Compound, Symmetry, Case, Functional, Remark, Result, measured
tetragonal TlGaSeTe, P4mm, -, DFT (PBEsol), -, atomic volume 25.1 Å^3/atom, -
tetragonal antimony tetroxide, I4_1/amd, -, SevenNet-0 (machine-learned potential), -, formation energy per atom -1.23 eV atom⁻¹, "Sb2O4 (phase not stated): formation enthalpy -895 kJ/mol, or -1.55 eV/atom (298 K)"
HgSbSe2, R-3m, -, DFT (PBE), -, ρ 7.517 g/cm³; mean nearest-neighbor separation 2.953 angstrom; a 4.186 angstrom; c 20.97 angstrom; average distance from the Se site to its 6 nearest neighbors 2.984 angstrom, -
orthorhombic Li5PS4Cl2, Amm2, "(001) in-plane biaxial strain of +1%, no out-of-plane cell relaxation", PET-OMAD-S (machine-learned potential), -, strain energy per atom 0.870 meV per atom; average in-plane stress (tensile positive) 0.763 GPa, -
tetragonal Nb5Ge3, I4/mcm, (001)-plane biaxial strain: +2%, MACE-MPA-0 (machine-learned potential), -, strain energy per atom 13.77 meV per atom; average in-plane stress (tensile positive) 6.271 GPa, -
MgHgH3F, Amm2, -, DFT (PBEsol), without LO-TO splitting, ω_max(Γ) 1458 cm⁻¹, -
zincblende gallium phosphide, F-43m, under 4 GPa pressure, GW (G0W0 from PBE), -, calculated Eg 2.19 eV, GaP (F-43m): band gap 2.24 eV (p-type)
trigonal lithium thiogallate, P3m1, -, PET-MAD-S 1.6 (machine-learned potential), -, min. optical phonon freq. at Γ (imag. as negative) 79.26 cm⁻¹, -
LuScO3, R3m, -, PET-OMat-S (machine-learned potential), without LO-TO splitting, ω_max(Γ) 607 cm⁻¹, -
rhombohedral Sc2Ni2SnS, R3m, (0001)-plane biaxial strain: +1%, PET-OMat-S (machine-learned potential), -, strain energy per atom 2.153 meV per atom; average in-plane stress (tensile positive) 1.893 GPa, -
orthorhombic Zn3SSe2, Cmc2_1, (100)-plane biaxial strain: -4.5%, DFT (PBEsol), -, harmonic mean of the directional hole effective masses 0.316 m_0; strain energy per atom 32.61 meV per atom; average in-plane stress (tensile positive) -4.977 GPa, -
cubic calcium ruthenium trioxide, Pm-3m, -, DFT (PBEsol), doubtful, magnetic moment per atom 0.29 Bohr magnetons per atom, -
alpha-manganese telluride, P6_3/mmc, (0001)-plane biaxial strain: -1%, DFT (PBE), doubtful, a 4.077 angstrom; c 6.548 angstrom; mean nearest-neighbor separation 2.867 angstrom; shortest bond length from Te to its first coordination sphere 2.867 angstrom; d_max from Te to its first coordination shell 2.867 angstrom, "unstrained MnTe (α, NiAs type, P63/mmc): a = 4.147, c = 6.71 Å (298 K)"
AlN, F-43m, +1% uniaxial strain along [001], CHGNet 0.3.0+D3(BJ) (machine-learned potential), -, "strain energy per atom 0.458 meV per atom; σ (uniaxial, tension positive) 1.091 GPa", -
Mn2CoNiSb2, R3m, -1.6% biaxial strain in the (11-20) plane, DFT (PBE), -, out-of-plane strain ε⊥ for the (11-20) orientation 1.369 %, -
monoclinic Ni4GeSi3, P2_1, -, CHGNet 0.3.0 (machine-learned potential), -, atomic volume 12.5 Å^3/atom, -
Sr2ScNbO6, Amm2, +1.5% biaxial strain in the (010) plane, HSEsol, -, calculated lowest direct bandgap 3.101 eV, -
VMoCl6, P-31m, -, PET-OMat-S (machine-learned potential), doubtful: it includes the strain energy of another functional's geometry, formation energy per atom -1.26 eV atom⁻¹, -
18H-silicon carbide, -, -, DFT (LDA), -, formation energy per atom -0.26 eV atom⁻¹, "SiC (3C, F-43m): formation enthalpy -62.7 kJ/mol, or -0.325 eV/atom (298 K)"
trigonal GeBi2Sb2Te7, P3m1, (0001)-plane biaxial strain: +1%, rev-vdW-DF2, -, atomic volume 32.8 Å^3/atom, -
orthorhombic YSc2Ga2N5, Imm2, -, DFT (LDA), -, calculated lowest direct bandgap 0.904 eV, -
cubic strontium zirconate, -, -, SCAN, doubtful, harmonic mean of the directional hole effective masses 1.264 m_0, -
rhombohedral LaAgO2, R-3m, +1% uniaxial deformation along [0001], PET-OMAD-S (machine-learned potential), without LO-TO splitting, ω_max(Γ) 551 cm⁻¹, -
tungsten disulfide, -, "freestanding sheet, +6% uniaxial strain along the shortest lattice vector", DFT (PBE), -, calculated Eg 0.00 eV, -
orthorhombic Ga3PAs2, Imm2, -, PET-OMAD-S (machine-learned potential), without LO-TO splitting, ω_max(Γ) 351 cm⁻¹, -
monoclinic ZrSn2GeSi2N8, Pm, -3% uniaxial deformation along [001], MACE-MPA-0 (machine-learned potential), -, atomic volume 14.0 Å^3/atom, -
tetragonal Pt6AgZn, P4/mmm, -, DFT (PBE), doubtful: it includes the strain energy of another functional's geometry, formation energy per atom -0.13 eV atom⁻¹, -
infinite-layer CaCoO2, P4/mmm, -, DFT (PBE), -, DOS at the Fermi level 0.722 states/eV per atom; mean carrier speed at the Fermi energy 2.961 10⁵ m/s; spin polarisation near the Fermi level -76.41 %; max. atomic spin moment ms 1.755 Bohr magnetons, -
rhombohedral Y6ScGaN8, R-3m, -, PET-OMAD-S (machine-learned potential), -, min. optical phonon freq. at Γ (imag. as negative) 50.25 cm⁻¹, -
Ge5SiN8, I-4, "+2% biaxial strain in the (001) plane, other dimensions held", DFT (r2SCAN), -, average in-plane stress (tensile positive) 9.117 GPa, -
rhombohedral InGaAl2O6, R3, +2% uniaxial deformation along [0001], DFT (PBEsol), -, atomic volume 9.9 Å^3/atom, -
tetragonal RuWO5, I4mm, under 1.5 GPa pressure, DFT (PBE), -, magnetic moment per atom 0.14 Bohr magnetons per atom, -